DFT results

In2Ga2P2SbAs [Pm], Pm ordered phase, 46% dissimilar pairs by rev-vdW-DF2 (remark: doubtful: it includes the strain energy of another functional's geometry) => ΔE relative to the Pm ordered structure (62% unlike pairs) 22.26 meV/atom
InGaAl2P4 [Pm], Pm order with 46% unlike pairs by PBE (remark: doubtful: it includes the strain energy of another functional's geometry) => ΔE relative to the Pm ordered structure (62% unlike pairs) 0.963 meV/atom